Q: What does DFT (r2SCAN) give for the Hf_Si–Si_Hf double antisite in FeB-type hafnium monosilicide (charge: 0)?
A: The formation energy of a close antisite pair is 5.69 eV.